DFT results

| Formula | Space group | Theory | Enthalpy of mixing ΔH_mix from the Cm end members Sc2InAlO6 and Ga2InAlO6 [meV atom⁻¹] |
|---|---|---|---|
| monoclinic ScGaInAlO6 | Cm | DFT (PBE) | -48.91 |